{"compound": "amorphous In-Ga-Zn-O (In:Ga:Zn = 3:1:1)", "system": "In atom (bonded to 5 O; 2.56 Å from the defect) at interstitial H (charge -1; as H on metal; nearest metals Zn at 1.6 Å, Zn at 1.7 Å, In at 2.6 Å, In at 2.7 Å and In at 3.5 Å)", "method": "DFT-r2SCAN", "remark": "not checked against measurements; a learned potential made the glass; usually not the lowest form at this charge; includes a lasting rearrangement of the glass; without the cell's charged background, about 0.2 eV higher per unit of positive charge; with the core hole its sign may differ", "initial-state ΔBE(In 1s) vs. the In mean in the defect-free film [eV]": -0.12, "In 1s binding energy shift in the initial-state approximation, relative to the same atom without the defect [eV]": 0.05}